First-principles data

r2SCAN meta-GGA predicts that MgTi₃C₂N₂ [No. 164] has a net spin moment of 0.00 μB/atom.
r2SCAN meta-GGA predicts that AlTaN₂ [No. 156] (remark: the magnetic order is undecided) has a net spin moment of 0.04 μB/atom.
r2SCAN meta-GGA predicts that Ni₂Cu₃Al₃ [No. 166] has a net spin moment of 0.00 μB/atom.
r2SCAN+U predicts that NiAl₂O₄ [No. 62] has a net spin moment of 0.00 μB/atom.
r2SCAN meta-GGA gives LaMg₂Ru [No. 63] a net spin moment of 0.00 μB/atom.
r2SCAN+rVV10 gives CrMoAs₂₂Te₁₂Se₂₄ [No. 1] (remark: the magnetic order is undecided) a net spin moment of 0.10 μB/atom.
GGA-PBEsol gives Ti9W9Re8Tc6 [Fm-3m] a net spin moment of 0.00 μB/atom.
r2SCAN meta-GGA predicts that MnRh₂Ir₂Ga₃ [No. 216] has a net spin moment of 0.58 μB/atom.
r2SCAN meta-GGA gives Zr₃₆Cd₁₅In₃N₁₉ [No. 156] a net spin moment of 0.00 μB/atom.
r2SCAN meta-GGA predicts that Ag₆HgAl₆O₁₃ [No. 148] has a net spin moment of 0.00 μB/atom.
r2SCAN meta-GGA predicts that W₇Ni₈Pd₉ [No. 47] has a net spin moment of 0.00 μB/atom.
DFT-LDA predicts that CsGaC9Te2 [Fmmm] has a net spin moment of 0.00 μB/atom.
HSE06 hybrid DFT predicts that Y11Bi4InS24 [P-1] has a net spin moment of 0.00 μB/atom.
HSE06 hybrid DFT predicts that Cu₂AlBS₄ [No. 82] has a net spin moment of 0.00 μB/atom.
r2SCAN meta-GGA gives CaLaPd₂ [No. 26] a net spin moment of 0.00 μB/atom.
HSE06 hybrid DFT gives Li₂₃N₈H [No. 156] a net spin moment of 0.00 μB/atom.
r2SCAN meta-GGA gives NaLa₆Hf₁₀Se₆S₂₀ [No. 12] a net spin moment of 0.00 μB/atom.
r2SCAN+rVV10 gives Zn₂PdRe₂TeO₁₄ [No. 163] a net spin moment of 0.00 μB/atom.
r2SCAN+rVV10 gives Sc3Zr7Pt7Au3Pb7Sn3 [R3m] a net spin moment of 0.00 μB/atom.
r2SCAN+rVV10 gives Cs₂TeSe₄ [No. 12] a net spin moment of 0.00 μB/atom.
r2SCAN+rVV10 gives Cd2TeSe [P-4m2] a net spin moment of 0.00 μB/atom.
r2SCAN+rVV10 gives BaLa2O4 [P63mc] a net spin moment of 0.00 μB/atom.
r2SCAN+rVV10 gives Sr2Ca3V3O13 [P-1] a net spin moment of 0.00 μB/atom.
r2SCAN meta-GGA predicts that LaCo₉Si₄ [No. 140] has a net spin moment of 0.72 μB/atom.
r2SCAN meta-GGA predicts that W15Tc [Pm-3m] has a net spin moment of 0.00 μB/atom.
r2SCAN meta-GGA predicts that Hf₂ZrTaO₃NS₄ [No. 1] has a net spin moment of 0.00 μB/atom.
r2SCAN+U predicts that Mg₁₁Mo₁₂O₄₈ [No. 2] has a net spin moment of 0.00 μB/atom.
r2SCAN meta-GGA predicts that Zr₃N₂Cl₂ [No. 194] has a net spin moment of 0.00 μB/atom.
r2SCAN meta-GGA gives Hf2Zr3Ge5 [I4/mmm] a net spin moment of 0.00 μB/atom.
r2SCAN meta-GGA predicts that Cs₃Ge₁₃Si₄ [No. 227] has a net spin moment of 0.00 μB/atom.
r2SCAN meta-GGA gives NiSn₄ [No. 141] a net spin moment of 0.00 μB/atom.
r2SCAN meta-GGA gives HgRh₂S₄ [No. 10] a net spin moment of 0.00 μB/atom.